Cu2MgSiSe4 (space group Pmn21) (gap: HSE06, wavelength: 589, thickness: 500) was studied in an independent-particle absorption spectrum (r2SCAN+rVV10, shifted to HSE06's gap), where its calculated height of the onset of absorption above the band gap equals 0.20 eV, its refractive index at 589 nm equals 2.80 and its birefringence at 589 nm equals 0.078. Within r2SCAN+U ΔSCF, scaled to measurement, orthorhombic strontium orthosilicate is found to have an estimated energy of Ce³⁺'s lowest 4f-5d absorption of 3.96 eV. Within r2SCAN, against HSE06's band edges, B incorporated on the P sublattice in ordered BeSiAs₀.₅P₁.₅ (space group C2) is found to have a defect's acceptor level, above the valence-band top of 0.77 eV and a defect's deepest level, from the nearer band edge of 0.77 eV. C₆O₃N₆ (space group P2₁) was studied in r2SCAN+rVV10, where its depth of the self-trapped hole's level equals 0.40 eV and its hole self-trapping energy equals 0.143 eV.